Calculated properties

formula & symmetry & system & theory & remark & result \\
\hline
Si6Ge2CSn3 & Cm, no. 8 & - & GGA-PBEsol & - & formation energy 0.30 eV atom⁻¹ \\
LaB6 & Pm-3m & (111) surface, 4.8 Å film & r2SCAN+rVV10 & - & EA 3.83 eV \\
Sb2SSeTe & - & two-dimensional crystal & GGA-PBE & doubtful & EA 4.78 eV \\
MgZn3O4 & Pm-3m, no. 221 & - & rigid-ion Morse (force field) & - & G_VRH 110.0 GPa; isotropic Young's modulus in the Voigt–Reuss–Hill (VRH) scheme 275.2 GPa; excess enthalpy over a mechanical mixture of Fm-3m MgO and Fm-3m ZnO 2.578 meV/atom; Poisson's ratio from the Hill-averaged bulk and shear moduli 0.251; longitudinal sound velocity vl (polycrystalline) 7.168 km/s; aggregate shear-wave velocity VS 4.134 km/s \\